DFT results

HSE predicts that a magnesium-for-lanthanum substitution in orthorhombic LaZn3As3 (space group Pnma, No. 62) has a transition level above valence band (0/-1) of 0.00 eV and a transition level below conduction band (0/-1) of 0.44 eV. HSE predicts that a nitrogen-on-zinc antisite in tetragonal Mg2ZnN2 (space group I4/mmm, No. 139) has a transition level above valence band (+3/+1) of 0.38 eV and a transition level below conduction band (+3/+1) of 0.95 eV.